Computed values

polar o-phase (Pca21) Hf₀.₅Zr₀.₅O₂ (001) film with 6 layers of metal ions and vacuum on both sides, NH₃ coverage of 1 per 26 Å² on each side, polar axis along [001], Hf and Zr on alternating planes, faces identified by the as-cut polarization / r2SCAN+rVV10 (remark: not checked against measurements; the film left that phase as it relaxed, and what it became depends on the search) / surface excess stress per side of the slab, parallel to the 5.04 Å cell axis (negative if compressive): -7.67 N/m / surface excess stress per side of the slab, at right angles to the 5.04 Å cell axis (negative if compressive): -5.83 N/m / absolute off-diagonal in-plane component of the excess stress tensor per face, with one axis along the 5.04 Å cell edge: 0.34 N/m